Computed values

r2SCAN+rVV10 gives a (100) slab of alpha-arsenic(III) telluride in C2/m, No. 12 a surface energy of 0.21 J m⁻².
r2SCAN gives a (310) slab of Ca₃SnTe₄ in Pm3̄m, No. 221 a surface energy of 0.42 J m⁻².
r2SCAN gives the (201) surface of Fe8Co3Ni in P4/mmm a surface energy of 2.75 J m⁻².
r2SCAN gives a (331) slab of RhSi₂ in Fm3̄m, No. 225 (remark: perhaps lowered by a distortion) a surface energy of 1.21 J m⁻².
r2SCAN predicts that the (100) surface of La3Ti4Si2N11 in P4bm has a surface energy of 1.93 J m⁻².
r2SCAN predicts that a (011̄2) slab of ZnGaBO₄ in R3, No. 146 (remark: may be polar) has a surface energy of 1.21 J m⁻².
r2SCAN+rVV10 gives a (100) slab of MgCuSb in I4̄c2, No. 120 (remark: may be polar) a surface energy of 0.82 J m⁻².
r2SCAN gives the (0001) surface of IrBe in P-6m2 a surface energy of 2.63 J m⁻².
r2SCAN predicts that a (001) slab of TiNb in Cmmm, No. 65 has a surface energy of 2.00 J m⁻².
r2SCAN gives a (100) slab of MnScGaS₄ in Pnma, No. 62 a surface energy of 0.61 J m⁻².
r2SCAN gives a (101̄0) slab of Ta₂MoC₃ in P6₃/mmc, No. 194 a surface energy of 2.29 J m⁻².
r2SCAN+rVV10 predicts that a (311) slab of (BF₃)(PF₃) in P2₁3, No. 198 (remark: perhaps lowered by a distortion) has a surface energy of 0.04 J m⁻².